Computed values

We ran DFT-r2SCAN on Mg_In at the P core of the 30° Shockley partial dislocation in indium phosphide (space group F-43m, #216) (Burgers vector 1/6⟨112⟩, line along ⟨110⟩, glide plane (111), core structure: glide set, with its core atoms paired along the line, one defect per 16.7 Å of line) and found that its d<sub>NN</sub>(Mg), bulk, q = -1 is 2.53 Å and its q_Löwdin(Mg), bulk, defect charge -1 is 1.43 e.